DFT results

Compound & Space group & System & Functional & Remark & Result \\
\hline
a parallel bilayer of SnS2 on H-MoTe2 with its upper layer shifted 5/6 of the cell's long diagonal from AbA AbC stacking & - & sites lettered from the bottom, anions in capitals, strained to a common lattice, AbA BcA is at 1/3 & r2SCAN+rVV10 & not checked against measurements; rough, as the gap is nearly or fully closed & relative stacking energy (AbA BcA set to zero) 59.85 meV per unit cell; perpendicular distance between facing atomic planes of neighbouring layers 3.717 Å; Δφ (electrostatic potential in vacuum, above minus below) -21.3 mV \\
NaPd$_{3}$H$_{2}$ & Cmmm, #65 & structure optimized with r2SCAN, axes chosen so that b > a > c & r2SCAN + SOC + Boltzmann transport with a constant mean free path & the same calculation in r2SCAN missed its lab check; the mean Hall coefficient's sign depends on the scattering that is assumed; so anisotropic that a polycrystal's value can lie far from the mean & ordinary Hall effect (OHE) coefficient in a weak a-axis magnetic field at 295 K (negative for electrons) 0.167 ×10⁻¹⁰ m³/C; ordinary R$_{H}$ (B ∥ b, B → 0, 295 K) 0.363 ×10⁻¹⁰ m³/C; initial slope dρ_H/dB of the ordinary Hall resistivity at 295 K for B ∥ c (negative if electron-like) 0.252 ×10⁻¹⁰ m³/C; ordinary Hall effect (OHE) coefficient averaged over orientations at 295 K (weak field, negative for electrons) 0.261 ×10⁻¹⁰ m³/C \\
amorphous Al2O3 with 7.2 OH per nm² & - & reaction Mo(CO)6 → Mo(CO)5* + CO at a full inhibitor layer of butylphosphonic acid (bound by BuPO3H2 + OH* → PC4H10O3* + H2O; 5.4 per nm²), 1.11 nm² cell, gas at 10 Pa & transition-state theory on HSE06-D3(BJ)//r2SCAN+rVV10 & not checked against measurements; a structure isn't fully relaxed; from a constrained structure, not a true saddle; one patch of a glass that a learned potential made; the reference layer relaxed to a lower form; the slab has a lower form; with estimated vibrations & log10(k/s⁻¹) from the adsorbed state at 250 °C -110.9 \\
the Σ53 (720)[001] symmetric tilt grain boundary in diamond-cubic Si & - & - & DFT-PBEsol & from thin grains and few k-points, so it can be tenths of an eV off & highest occupied level minus bulk valence band maximum -0.17 eV; lowest empty level referenced to the bulk CBM 0.00 eV \\
amorphous phase of In-Ga-Zn-O with 1:3:6 cation stoichiometry & - & Zn atom (bonded to 4 O; 3.88 Å from the defect) at interstitial H (charge -1; as H on metal; nearest metals Zn at 1.7 Å, In at 1.9 Å, Zn at 2.8 Å, Zn at 2.9 Å and Zn at 3.2 Å) & DFT-r2SCAN & such values missed their lab check; a learned potential made the glass; usually not the lowest form at this charge & ⁶⁷Zn NMR quadrupolar coupling parameter C_Q -24.9 MHz; EFG tensor asymmetry 0.81 \\
hydroxylated wurtzite ZnO(0001), with 5.6 bridging OH per nm² & - & N atom (in C6H18N3Sn; bonded to 2 C and Sn, and to Zn of the surface; one of 2 alike) of the adsorbed product of the step O-H* + Sn(NMe2)4 → O-Sn(NMe2)3* + HNMe2, coverage 0.92 per nm² & r2SCAN ΔSCF on r2SCAN+rVV10 geometries & not checked against measurements; the slab has an unscreened polarization field; the product may have lower forms & N 1s core-level shift relative to N bonded to 2 C and Sn in gas-phase Sn(NMe2)4 -2.27 eV; N 1s core-electron binding-energy shift excluding final-state relaxation, relative to N coordinated by 2 C and Sn in gas-phase Sn(NMe₂)₄ -0.96 eV; final-state (screening) part of the N 1s shift (relative to N bonded to 2 C and Sn in gaseous Sn(NMe2)4) -1.31 eV \\
adsorbate-free Cu (111) facet & - & F atom (bonded to 3 Cu of the surface) of reacted ClF (split into F (on Cu) and Cl (on Cu)), adsorbed at an areal density of 1.14/nm² & r2SCAN ΔSCF on r2SCAN+rVV10 geometries & its lab check passed, but had no case like this; other products may be lower & fluorine 1s electron binding energy below the Fermi level after calibration against a single experimental peak 683.09 eV \\
O-deficient, N-doped tetragonal Hf$_{0.5}$Zr$_{0.5}$O$_{2}$ (P42/nmc) with 3.12% N on anion sites and 1.56% compensating vacancies on O sites & - & 0 GPa, Hf$_{16}$Zr$_{16}$O$_{61}$N$_{2}$ quasirandom supercell, single configuration & r2SCAN+rVV10 & this method missed its lab check & mean static k value at fixed strain 49.1; lowest principal static κ at fixed strain 19.6; second-largest principal static permittivity at constant strain 58.7; largest principal low-frequency dielectric constant, clamped (fixed strain) 69.2 \\
(001)-oriented polar orthorhombic Hf$_{0.5}$Zr$_{0.5}$O$_{2}$ (space group Pca2_1) between short-circuited (110)-oriented molybdenum electrodes & - & 8 cation planes thick, ordered alloy, bcc Mo strained to fit the film, abrupt single-domain model, polarization counted from cubic fluorite, with 1/2 O added and 1/2 H added for each outermost cation at its top interface, polarized away from the top interface & PBEsol on r2SCAN+rVV10 geometries & not checked against measurements & electron barrier shift ΔΦ$_{e}$ at the upper interface (nonstoichiometric minus stoichiometric) 0.15 eV \\
P21/c monoclinic HfO$_{2}$ with 12.5% La and 6.25% Ge cation-site substitution and 3.12% compensating O-site vacancies & - & 0 GPa, Hf$_{26}$La$_{4}$Ge$_{2}$O$_{62}$ quasirandom supercell, single configuration & r2SCAN+rVV10 & the monoclinic phase is strongly distorted & mean static k value at fixed strain 19.5; lowest principal static κ at fixed strain 16.0; second-largest principal static permittivity at constant strain 20.5; largest principal low-frequency dielectric constant, clamped (fixed strain) 22.1 \\
gas-phase DEA reaction BCl$_{2}$(NH$_{3}$) + e⁻ → BCl(NH$_{3}$) + Cl⁻ & - & - & ωB97M-V//ωB97X-D3(BJ) & not checked against measurements & E$_{th}$ (thermochemical, 0 K) 0.65 eV \\
Heusler Ni$_{2}$HfAl & Fm$\bar{3}$m, #225 & - & DFT-PBEsol & not checked against measurements & λ$_{ep}$ 0.672; transport e-ph coupling strength λ$_{tr}$ 0.739; logarithmically averaged phonon energy ħω_log 10.3 meV \\
IGZO & P2/m, #10 & Si-vacancy pair (Si$_{Ga}$–V$_{In}$), Ga and Zn ordered in rows, charge -2, C1 symmetry, local vibrational mode: the highest of 4, mainly a stretch of O-Si & HSE06 at r2SCAN's lattice & its lab check passed, but had no case like this & harmonic frequency ω 925 cm^-1 \\
interstitial O in amorphous In-Ga-Zn oxide (In:Ga:Zn = 5:1:6) & - & at a site where it rests at charge 0 as a peroxide ion, with O bonded to Zn at 2.04 Å, In at 2.22 Å, and O bonded to In at 2.36 Å, In at 2.44 Å, In at 2.47 Å, Fermi level at the conduction band minimum, against ½O2 & DD-PBE0 & a learned potential made the glass; not checked against measurements, and a related check on crystals missed; a single hole may be bound too weakly; one site in one model; includes a lasting rearrangement of the glass & ΔE$_{f}$ (charge -1) 0.21 eV \\
bare β-Si3N4(0001) & - & band of the antisymmetric deformation of CH3 bonded to N (mixed with the scissor of CH2 bonded to C and N; antisymmetric deformation of CH3 bonded to C; the higher in wavenumber of 2 such; 7 modes per cell) at the reacting site after the step Hf(NEtMe)4 → Hf(NEtMe)3* + NEtMe*, 1.5 nm² cell & DFT-PBEsol & not checked against measurements; the product may have lower forms; rough, from few k-points & in-plane infrared intensity I$_{x}$ + I$_{y}$ per cell 69 km/mol \\
aluminum & Fm$\bar{3}$m, #225 & substitutional-interstitial Si-O pair (Si on the Al site), 108-site supercell, pair separation 4.41 Å, 1 common host neighbor, O coordinated by 4 Al & DFT-r2SCAN & - & nearest O–Al separation 1.87 Å \\
regular Al-O bond near the interface of Al2O3 on As-terminated In0.5Ga0.5As(001) & - & 1.0 Å into the amorphous Al2O3 from interface 1, the upper As-terminated (001) face of In0.5Ga0.5As against Al2O3, total charge 0, reaction: Al-O + H2O → Al-OH + H-O & DFT-r2SCAN & one path at one site in one model; the bonds that change differ from those named; the reactants have a lower arrangement; not checked against measurements & energy barrier from the initial state to the transition state 1.00 eV; total-energy change from initial to final state -1.72 eV \\
amorphous HfO2 with 6.7 OH per nm² & - & tricarbonyl(trimethylenemethane)ruthenium adsorbed on a full inhibitor layer of bis(dimethylamino)dimethylsilane (bound by SiMe2(NMe2)2 + H* → SiC4H12N* + C2H7N; 1.7 per nm²), 1.19 nm² cell, gas at 10 Pa & transition-state theory on ωB97M-V//r2SCAN+rVV10 & not checked against measurements; one patch of a glass that a learned potential made; with estimated vibrations & log10 θ$_{eq}$ of the intact molecule at 250 °C, neglecting reactions -8.4 \\
O vacancy in a TaN(001)/amorphous HfO$_{2}$/TaN(001) stack & - & in a-HfO$_{2}$, 7.2 Å from the outermost atomic plane of the electrode at interface 2, coordinated by 3 Hf, 8.0×10¹³ cm⁻² & DFT-r2SCAN & one site in one model; not checked against measurements & defect formation energy for electrons exchanged with the electrode Fermi level, with respect to O$_{2}$ molecules 6.02 eV; E$_{scav}$(O), this site → interstitial in the electrode interior (negative = exothermic) 4.99 eV; energy change on transferring O from this site to a pre-existing N vacancy in the gate metal (negative if favorable) 4.10 eV; energy change on moving this site's O atom to the closer interface (negative if energetically favorable) 1.81 eV \\
encounter complex for gas-phase conversion of MoCl$_{4}$ and Si$_{2}$H$_{6}$ into MoHCl$_{3}$ and SiH$_{3}$SiH$_{2}$Cl by ligand exchange & - & in the S = 1 spin state & PBE0-D3(BJ)//ωB97X-D3(BJ) & not checked against measurements & H − H(separated reactants) at 298 K -17.0 kJ/mol \\
the reaction WOCl4(g) + 5 SiH4(g) → WSi2(s) + 2 SiCl2(g) + SiO(g) + 10 H2(g) & - & - & optB88-vdW//rev-vdW-DF2 & this method missed its lab check, putting depositions too far uphill & electronic energy change of the reaction, ΔE 1.51 eV; Gibbs reaction energy at 200 °C, all gases at 1 bar each -2.89 eV; Gibbs reaction energy at 300 °C, all gases at 1 bar each -3.72 eV; Gibbs reaction energy at 400 °C, all gases at 1 bar each -4.57 eV \\
OSG network (SiCOH) of composition Si$_{27}$C$_{18}$O$_{45}$H$_{54}$ with 1.5 silicon atoms per CH3 group & - & reaction Si-CH3 + NH3 → Si-NH2 + CH4 of one molecule with one Si-CH3 bond, for one representative 1.84 Å Si–C bond, attacked Si coordinated by 3 O and 1 C, leaving C by 3 H and 1 Si, at 109°, 111° and 113° to the breaking bond & r2SCAN+rVV10 & not checked against measurements; the glass is a bond-switching model & initial-state energy (molecule next to the bond) referenced to the free gas and the bare glass -0.32 eV \\
gas-phase reaction Zr(SiH3)Cl3 → ZrCl3 + SiH3 & - & - & PBE0-D3(BJ) & not checked against measurements & BDE at 298 K 225.8 kJ/mol; ΔS of reaction at T = 298 K and p = 1 bar 153 J/(mol K) \\
unsupported (010) nanosheet comprising 6 cationic layers of m-ZrO$_{2}$ (P21/c) & - & 2 HCl adsorbed on each surface per 27 Å² cell & one-shot HSE06 on r2SCAN+rVV10 orbitals and geometries & not checked against measurements & γ$_{surf}$ (mean of both faces, relative to the crystal and free HCl at 0 K) -0.06 J/m2; ΔE vs. bulk m-phase (P21/c) and free HCl at 0 K -16.2 meV per cation; ΔE$_{ads}$ per HCl vs. the bare slab (exothermic if negative) -1.132 eV \\